Simulation summary

CaPZn (C2/m, #12), under uniaxial strain of +3% in the [010] direction / evGW0@r2SCAN / computed band gap: 1.16 eV
C6Ta3TiV2 (P3m1, #156) / vdW-DF-C09 / computed band gap: 0.00 eV
C5CrSi3Ti (P3m1, #156), (0001) biaxial strain, ε_∥ = +1%, ε_⊥ = 0 / r²SCAN (remark: without LO-TO splitting) / highest zone-center phonon: 814 cm-1
TiReS3Se (P3m1) / r2SCAN+rVV10 / density of states within about 0.2 eV of the Fermi level: 0.509 states/eV per atom / spin polarisation near the Fermi level: 65.70 % / largest spin moment on one atom: 0.594 μB
B4Ca2Co4NO (Cmmm, #65) / r2SCAN+rVV10 / volume: 10.2 Å³/atom
Cd3GaIn2P3Se3 (Cm, #8), biaxially strained by +0.8% in the (010) plane / HSE06 / lattice constant a: 7.265 Å / lattice constant b: 12.42 Å / lattice constant c: 7.426 Å / density: 5.068 g/cm³ / mean distance to the nearest neighbour: 2.518 Å / shortest distance from P to its first shell of neighbours: 2.395 Å
Al3AsP2 (I-4m2, #119), (001) biaxial strain, ε_∥ = +1.5%, ε_⊥ = 0 / PET-OMat-S (machine-learned potential) / lowest optical phonon at the zone centre (negative if imaginary): 107.7 cm⁻¹
Al2O4Sr (C2, #5), (010) biaxial strain, ε_∥ = +1.5%, ε_⊥ = 0 / PBEsol (remark: without LO-TO splitting) / highest zone-center phonon: 884 cm-1
CsPtH2 (Cmcm) / PBEsol (remark: doubtful: the k-mesh, or the interpolation on it, may be too coarse) / density of states within about 0.2 eV of the Fermi level: 0.133 states/eV per atom
Ca3MgPNI2 (Pm) / PBEsol (remark: without LO-TO splitting) / highest zone-center phonon: 433 cm-1
Cd5MgTe7Zn (Cm, #8) / vdW-DF2 / formation energy: -0.51 eV/atom
AgAlSe4Si (I-4, #82) / DD-RSH-CAM / computed band gap: 3.33 eV
KScTi2O6 (Imm2) / AM05 / hole mass (harmonic mean over directions): 0.965 m_e
Cu2ZnSnS4 (I-42m) / PBEsol / shear modulus (Hill average): 30.42 GPa / Young's modulus (Hill average): 80.92 GPa / elastic constant C11: 103.3 GPa / elastic constant C12: 68.47 GPa / elastic constant C13: 66.66 GPa / elastic constant C33: 105.2 GPa
CsCl-type AlRu, biaxially strained by -1.5% in the (110) plane / r²SCAN / lowest optical phonon at the zone centre (negative if imaginary): 318.2 cm⁻¹
Ir3Ru (Pm-3m, #221) / WC (remark: doubtful: it includes the strain energy of another functional's geometry) / energy relative to the I4/mmm structure: -1.00 meV/atom
MgLu3C (Pm-3m), on the lattice of MgY3C / vdW-DF-cx / density of states within about 0.2 eV of the Fermi level: 1.140 states/eV per atom
Ge2PbSnTe6 (P312, #149), biaxially strained by -0.5% in the (0001) plane / rVV10 (remark: without LO-TO splitting) / highest zone-center phonon: 244 cm-1
TaPt2 (Immm), at 12 GPa / optB88-vdW / computed band gap: 0.00 eV
Hf2NbS12V5 (P1, #1) / HSE06 / lattice constant a: 7.587 Å / lattice constant b: 7.595 Å / lattice constant c: 7.679 Å / density: 4.568 g/cm³ / mean distance to the nearest neighbour: 2.336 Å / shortest distance from Nb to its first shell of neighbours: 2.373 Å
BaNiF6 (R-3m), +1% uniaxial strain along [1-100] / WC / energy relative to the unstrained cell: 0.050 meV/atom / uniaxial stress, positive in tension: 0.551 GPa
Br3Cl3GeRbSc (P1, #1) / r²SCAN / lattice constant a: 6.899 Å / lattice constant b: 6.906 Å / lattice constant c: 7.366 Å / density: 2.996 g/cm³ / mean distance to the nearest neighbour: 2.648 Å
K2AlTlI6 (R3) / r²SCAN / lowest optical phonon at the zone centre (negative if imaginary): 28.97 cm⁻¹ / mean electronic relative permittivity: 3.887 / long-wavelength refractive index (mean over directions): 1.972
Cu5MoNbTi (P4/mmm, #123) / HSE06 (remark: without LO-TO splitting) / highest zone-center phonon: 258 cm-1